Computed values

Q: What does r2SCAN+rVV10 give for the band of the O-H stretch of weakly hydrogen-bonded OH bonded to Si (one mode per cell) on amorphous SiO2 with 4.1 OH per nm² (1.5 nm² cell) (remark: such values missed their lab check in r2SCAN+rVV10; one small patch, and a learned potential made the glass; rough for a hydrogen-bonded group)?
A: The Morse-estimated fundamental ν01 is 3556 cm⁻¹.